First-principles data

At the v2-sregTM level, LaNi4Si (Cmmm) (same cell size and shape as LaNi4Co) shows a density of states within about 0.2 eV of the Fermi level of 0.634 states/eV per atom.

At the SevenNet-l3i5 (machine-learned potential) level, MnPd2Co (I4/mmm) shows a bulk modulus of 117 GPa.

At the DFT (r2SCAN) level, MgCrIn4Se8 (R3m) shows a volume of 25.7 Å³ per atom.

At the hybrid DFT (HSE06) level, Ga6PSb5 (Pmmm) (same cell size and shape as In6PSb5) (remark: doubtful: the cells may differ in a second way, such as a distortion that only some of them made, so their differences needn't come from the stated change) shows a density of states within about 0.4 eV of the Fermi level of 0.365 states/eV per atom.